At the DFT (r2SCAN) level, the (110) facet of tetragonal K3ZnH5 in I4/mcm, No. 140 (top layer a half layer of K2H2, then K, from the bulk band edges) shows an ionisation energy of 4.3 eV.

According to DFT (r2SCAN), the (100) facet of cubic Pd2ZrGa in Fm-3m, No. 225 (top layer 2 Pd, then ZrGa and, on the other side, top layer ZrGa, then 2 Pd) has an average surface energy of 1.76 J/m^2 and an average isotropic surface stress (positive = tensile) of 2.8 N/m.

At the r2SCAN+rVV10 level, a chemically disordered alloy of Fe0.125Se0.875O2 in P42/mbc, No. 135 (remark: The cell didn't keep the structure that is given, since its atoms moved up to 1.5 Å from their sites and it was strained by 6%, so its values are those of a distorted form) shows an avg. interatomic distance for bonded Se–O pairs of 1.78 angstrom and an avg. interatomic distance for bonded Fe–O pairs of 1.86 angstrom.

At the DFT (r2SCAN) level, the (110) facet of orthorhombic MgAl2S4 in Pnma, No. 62 (top layer AlS4, then Mg) shows a surface energy σ of 0.8 J/m^2.

At the hybrid DFT (HSE06) level, the (011) facet of triclinic BaSbSe2F in P-1, No. 2 (top layer Ba, then Se, from the bulk band edges) shows an ionisation energy of 5.2 eV.

At the DFT (r2SCAN) level, the (100) surface of MgSiP2 in Pna21 (ending in P over Mg) shows a surface energy σ of 0.8 J/m^2.

At the r2SCAN+U level, the (11-20) surface of Sr3MnSi2O8 in P-3m1 (ending in 2 O over Sr3MnSi2O4) shows a surface energy σ of 0.9 J/m^2.

According to RPA+ on HSE06's orbitals, O vacancy migration in fluorite-type ThO2 (q = +2) (remark: not checked against measurements) has an activation energy for one nearest-neighbor hop (2.80 Å) of 0.75 eV.